DFT results

With MACE-MPA-0 (machine-learned potential), we obtain for Sc₂RuBiO₆ in R3 (biaxially strained by -1.5% in the (0001) plane) an energy difference ΔE with respect to the unstrained lattice of 3.379 meV per atom and an average in-plane normal stress (+ tensile, − compressive) of -2.829 GPa. Calculations on a sheet of AgInI2 with PBE yield a conduction band minimum below the vacuum level of 3.5 eV. With PBE, we obtain for ZrTi₃O₈ in P1 an electron effective mass m* of 0.74 m_0. Calculations on LaFeS₃ in Pm3̄m with r2SCAN yield a DOS within ~0.2 eV of EF of 0.553 states/eV per atom, a degree of spin polarisation around EF of -61.17 % and a maximum site-projected spin moment of 2.910 μ_B. Calculations on L12 Pd3Fe in Pm-3m with PBEsol (remark: doubtful) yield a DOS within ~0.2 eV of EF of 0.945 states/eV per atom. With r2SCAN, we obtain for SnSiO₄ in P6̄m2 an average volume per atom of 22 A^3/atom. Calculations on ScLu₂AlO₆ in R3 with SevenNet-0 (machine-learned potential) yield a compression modulus of 160 GPa. Calculations on Ge5Si7 in Cm with GFN1-xTB (tight binding) (remark: doubtful: the gap is so narrow that the bands may be inverted) yield an electron effective mass m* of 0.28 m_0. Calculations on Si8C7Ge in Pm with PET-OMAD-S (machine-learned potential) (remark: without LO-TO splitting) yield a top zone-centre optical mode of 866 cm-1. Calculations on GeSiO₄ in C2/m (P = 3 GPa) with PBE yield an electron effective mass m* of 0.37 m_0. Calculations on a sheet of CuI (εyy = +3%, other strain components zero, y in-plane and ⊥ shortest lattice vector) with PBEsol+D3(BJ) yield an energy difference ΔE with respect to the unstrained lattice of 3.711 meV per atom and a 2D uniaxial stress σ (positive in tension) of 1.103 N/m. Calculations on cubic PbZrO₃ in Pm3̄m (relaxed from Pm-3m) with PBEsol yield a density of 8.104 g/cm^3, a mean nearest-neighbour (NN) spacing of 2.242 Å, a unit-cell edge length a of 4.140 Å and a shortest distance between lead and a neighbouring atom of 2.928 Å. Experiment gives PbZrO3 (Pm-3m) a density of 7.9826 g/cm³ (cubic perovskite, 520 K, X-ray density from lattice constant) and a = 4.15 Å (cubic, 573 K). With revTPSS, we obtain for CaPbZrNbO₆ in P4mm (P = 5 GPa) a DOS within ~0.2 eV of EF of 0.320 states/eV per atom. Calculations on SnPb₂S₃ in I4/mmm (-0.75% [001] uniaxial strain) with PBE yield a unit-cell edge length a of 4.219 Å, a c-axis length of 17.75 Å, a density of 6.615 g/cm^3, a mean nearest-neighbour (NN) spacing of 2.923 Å, a shortest S–X distance (X in the first shell) of 2.901 Å and a maximum first-shell bond length around sulfur of 3.027 Å. With HSE06@PBE, we obtain for YInSi₂O₇ in C2 (uniaxial [001] strain of -3%, laterally clamped) a calculated band gap of 5.4 eV. Calculations on Hg4SSeTe2 in Cm with Stillinger-Weber (force field) yield a compression modulus of 49 GPa. Calculations on MgGa2O4 in R3m with LDA (remark: doubtful: it includes the strain energy of another functional's geometry) yield a relative total energy (Fd3̄m phase taken as zero) of 14.02 meV per atom. Calculations on a sheet of Sb₂S₃ with HSE06@PBE yield an ionization potential (IP) of 5.6 eV. Calculations on hexagonal K₃Sb (P = 2 GPa) with r2SCAN yield an electron effective mass m* of 0.19 m_0. With r2SCAN, we obtain for Li2SnF6 in P-31m (+1% uniaxial strain along [11-20], other dimensions held) a static dielectric constant κ of 7. With PBEsol, we obtain for Au₃Pd₄Sn₂ in P3̄m1 (same cell size and shape as Au₃In₄Sn₂) a DOS within ~0.2 eV of EF of 0.446 states/eV per atom. With rev-vdW-DF2, we obtain for MnPb in P2₁3 a net spin moment of 1.6 μ_B/atom. With MACE-MPA-0 (machine-learned potential), we obtain for LaTaCoAu in Amm2 (remark: without LO-TO splitting) a top zone-centre optical mode of 173 cm-1. Calculations on LuOI in P4/nmm with GW (G₀W₀@PBE) (remark: doubtful) yield a calculated smallest direct gap of 4.786 eV.